Calculated properties

When Y2Mg3Cu [R-3m] is calculated with r²SCAN, the reflectivity (450 nm) is 44 %, the reflectivity (550 nm) is 53 %, the reflectivity (633 nm) is 66 % and the reflectivity (650 nm) is 67 %.
We ran r²SCAN+rVV10 on trigonal EuPb$_2$S$_3$ [P-3m1] and found that its reflectivity (450 nm) is 34 %, its reflectivity (550 nm) is 28 %, its reflectivity (633 nm) is 27 % and its reflectivity (650 nm) is 27 %.
When AgCuSe4 [P2/c] is calculated with r²SCAN, the reflectivity (450 nm) is 39 %, the reflectivity (550 nm) is 38 %, the reflectivity (633 nm) is 33 % and the reflectivity (650 nm) is 33 %.
We ran r²SCAN on Ba3Pt2Sn3 [Cmcm] and found that its reflectivity (450 nm) is 41 %, its reflectivity (550 nm) is 41 %, its reflectivity (633 nm) is 42 % and its reflectivity (650 nm) is 42 %.
When orthorhombic Sn$_2$IrBa [Cmcm] is calculated with r²SCAN, the reflectivity (450 nm) is 39 %, the reflectivity (550 nm) is 39 %, the reflectivity (633 nm) is 43 % and the reflectivity (650 nm) is 43 %.
We ran r²SCAN on tetragonal Sn$_2$Ni$_9$Ti [P4/mmm] and found that its reflectivity (450 nm) is 56 %, its reflectivity (550 nm) is 62 %, its reflectivity (633 nm) is 64 % and its reflectivity (650 nm) is 65 %.
We ran r²SCAN on La2MgSn [P4/mmm] and found that its reflectivity (450 nm) is 52 %, its reflectivity (550 nm) is 52 %, its reflectivity (633 nm) is 55 % and its reflectivity (650 nm) is 55 %.
We ran r²SCAN on tetragonal Ni$_4$La$_2$Ge$_3$Si [P-4m2] and found that its reflectivity (450 nm) is 39 %, its reflectivity (550 nm) is 47 %, its reflectivity (633 nm) is 44 % and its reflectivity (650 nm) is 46 %.
We ran r²SCAN+rVV10 on orthorhombic La$_2$SiP [Cmcm] and found that its reflectivity (450 nm) is 36 %, its reflectivity (550 nm) is 36 %, its reflectivity (633 nm) is 38 % and its reflectivity (650 nm) is 38 %.
We ran r²SCAN on tetragonal PbPd$_2$Ho$_2$ [P4/mbm] and found that its reflectivity (450 nm) is 52 %, its reflectivity (550 nm) is 50 %, its reflectivity (633 nm) is 52 % and its reflectivity (650 nm) is 52 %.
When orthorhombic In$_3$Au$_2$Ba$_8$ [Cmmm] is calculated with r²SCAN, the reflectivity (450 nm) is 49 %, the reflectivity (550 nm) is 52 %, the reflectivity (633 nm) is 53 % and the reflectivity (650 nm) is 53 %.
When Bi2SbTe3 [P-3m1] is calculated with r²SCAN+rVV10, the reflectivity (450 nm) is 75 %, the reflectivity (550 nm) is 71 %, the reflectivity (633 nm) is 71 % and the reflectivity (650 nm) is 70 %.
We ran r²SCAN on CaPtSn2 [P21/m] and found that its reflectivity (450 nm) is 46 %, its reflectivity (550 nm) is 49 %, its reflectivity (633 nm) is 43 % and its reflectivity (650 nm) is 43 %.
When Zr3Ti2 [C2/c] is calculated with r²SCAN, the reflectivity (450 nm) is 59 %, the reflectivity (550 nm) is 60 %, the reflectivity (633 nm) is 61 % and the reflectivity (650 nm) is 62 %.
When GeP3 [R-3m] is calculated with r²SCAN, the reflectivity (450 nm) is 45 %, the reflectivity (550 nm) is 40 %, the reflectivity (633 nm) is 36 % and the reflectivity (650 nm) is 36 %.
When orthorhombic PtCa$_2$GeSi$_2$ [Fmmm] is calculated with r²SCAN, the reflectivity (450 nm) is 40 %, the reflectivity (550 nm) is 40 %, the reflectivity (633 nm) is 37 % and the reflectivity (650 nm) is 37 %.